We ran rev-vdW-DF2 on In₃GaS₄ (Cm) ((100)-plane biaxial strain: +1%) and found that its orientationally averaged effective hole mass (harmonic average) is 0.195 m0, its energy difference ΔE with respect to the unstrained lattice is 1.306 meV per atom and its average in-plane normal stress (+ tensile, − compressive) is 0.886 GPa.
When Ti4NbW3Cu4 (Amm2) is calculated with HSE06, the theoretical energy gap is 0.00 eV.
When AuRhGeS₄ (Imma) ((100)-plane biaxial strain: -2.25%) is calculated with PET-OMat-S (machine-learned potential), the volume is 18.6 Å3/atom.
When Cu8In2Sb (C2/m) is calculated with SevenNet-0 (machine-learned potential) (remark: doubtful), the GH is 14.77 GPa, the Young's modulus E in the Hill approximation is 42.24 GPa, the Hill-averaged Poisson ratio is 0.430, the isotropic aggregate VP is 3.745 km/s, the transverse elastic wave velocity in the polycrystal is 1.313 km/s and the elastic Debye temperature θD is 179.6 K.
We ran HSE06 on Sc5Co4Sn (P4/mmm) (remark: doubtful: it relaxed to a cell whose proportions differ from the given one's by over 8%) and found that its density of states within about 0.2 eV of the Fermi energy is 0.262 states/eV per atom, its spin polarization near the Fermi level is 9.99 % and its largest local spin magnetic moment μ_spin is 1.679 μ_B.
We ran HSE06 on MgPd₅In₂ (I4/mmm) and found that its volume is 16.5 Å3/atom.
When CdGa₂S₂Se₂ (P1) is calculated with LC-ωPBE, the elastic Debye temperature θD is 265.5 K.
When Rh₇Cd (Fm-3m) is calculated with HSE06, the softest optical mode frequency at q = 0 (negative if unstable) is 92.77 cm^-1.
When C₄H₁₀Cl₂N₆O₄Zn (P2₁/c) (under 8 GPa pressure) is calculated with r2SCAN, the softest optical mode frequency at q = 0 (negative if unstable) is 60.33 cm^-1, the ⟨ε∞⟩ is 3.075 and the zero-frequency electronic refractive index (directional average) is 1.754.
When Zr₂Nb₄TaMoGe₄ (I4mm) is calculated with PBEsol, the E_form is -0.47 eV per atom.
When Ba₃Ni₂O₆ (I4/mmm) ((100)-plane biaxial strain: -1.6%) is calculated with PBEsol+DMFT, the largest screened d-shell local moment in the paramagnetic phase is 0.907 μ_B, the max. instantaneous d moment is 1.470 μ_B and the quasiparticle mass renormalisation is 2.740.
When CuBiO₂ (P6₃/mmc) is calculated with r2SCAN, the E_form is -0.91 eV per atom.
When NpP₂ (P4/nmm) is calculated with r2SCAN, the E_form is -0.96 eV per atom.
When HfPo (Fm-3m) is calculated with PBEsol+SOC (remark: doubtful), the average vF is 4.692 10⁵ m/s.
We ran r2SCAN on NbPt (Pmma) (+1.2% shear strain between [010] and [001]) and found that its density of states within about 0.2 eV of the Fermi energy is 0.826 states/eV per atom, its average vF is 4.198 10⁵ m/s, its energy difference ΔE with respect to the unstrained lattice is 0.515 meV per atom and its shear stress σs is 0.836 GPa.
When C6H2B2Cl2Se4 (P-1) (-3% biaxial strain in the (001) plane, other dimensions held) is calculated with PET-OMAD-S+D3(BJ) (machine-learned potential), the energy difference ΔE with respect to the unstrained lattice is 3.074 meV per atom and the average in-plane normal stress (+ tensile, − compressive) is -1.006 GPa.
We ran HSE06 on K₂BaSnI₆ (R3) and found that its unit-cell parameter a is 8.714 angstrom, its lattice parameter c is 22.64 angstrom, its density is 3.665 g/cm³, its mean NN distance is 3.291 angstrom, its minimum first-shell distance around I is 3.192 angstrom and its maximum first-shell bond length around iodine is 3.639 angstrom.
When SrAcFeO₄ (I4mm) (FM configuration) is calculated with N12, the magnetic moment per atom is 0.43 Bohr magnetons per atom.
We ran HSE06 on Co7Ga3 (C2/m) and found that its density of states within about 0.2 eV of the Fermi energy is 0.241 states/eV per atom, its spin polarization near the Fermi level is -6.32 % and its largest local spin magnetic moment μ_spin is 2.202 μ_B.
When Ta₂IrNi₈ (C2/m) ((001)-plane biaxial strain: +0.75%) is calculated with r2SCAN, the unit-cell parameter a is 13.32 angstrom, the b is 3.664 angstrom, the lattice parameter c is 5.617 angstrom, the density is 12.77 g/cm³, the mean NN distance is 2.491 angstrom and the minimum first-shell distance around Ni is 2.456 angstrom.
We ran PBEsol on scandium(III) oxide (Pbca) (biaxially strained by +3.6% in the (100) plane, cell otherwise fixed) and found that its energy difference ΔE with respect to the unstrained lattice is 34.31 meV per atom and its average in-plane normal stress (+ tensile, − compressive) is 12.38 GPa.
When Pb₂Hg₃S₂Te₃ (Imm2) (under 6 GPa pressure) is calculated with PET-OMAD-S (machine-learned potential), the volume is 24.1 Å3/atom.
When RbCuF₆ (R-3) is calculated with B1WC, the theoretical Eg^dir is 2.546 eV.
When MnIn₂SnO₆ (R3) ((10-10)-plane biaxial strain: -1.5%) is calculated with PBEsol+DMFT, the largest screened d-shell local moment in the paramagnetic phase is 4.842 μ_B and the max. instantaneous d moment is 4.857 μ_B.